Within PBE, FeNiGe2 (Pmn21) (remark: doubtful: it includes the strain energy of another functional's geometry) is found to have an E_f of -0.17 eV atom⁻¹.
Within PBE+D3(BJ), a freestanding sheet of tantalum tungsten sulfide (TaWS4) (Cm) (thickness 1 layer) is found to have a DOS near EF (about ±0.2 eV) of 0.442 states/eV per atom.